| Formula | System | Functional | Remark | d33,f along the film normal [pm/V] |
|---|---|---|---|---|
| wurtzite Al0.75Sc0.25N with Zr on 6.25% of the cation sites and compensating vacancies on 2.08% of the cation sites | (0001) film at +3% biaxial strain, one quasi-random Al32Sc12Zr3N48 cell, single domain | DFT (PBEsol) | the same calculation in r2SCAN+rVV10 missed its lab check; functionals disagree widely | 30.41 |
| polar orthorhombic (Pca21) HfO2 with Y on 12.5% of the cation sites and compensating vacancies on 3.12% of the O sites | (001) film at 0% biaxial strain, one quasi-random Hf28Y4O62 cell, single domain, axis 1 the long one and 3 along the polarization as counted from fluorite | r2SCAN+rVV10 | not checked against measurements | -1.86 |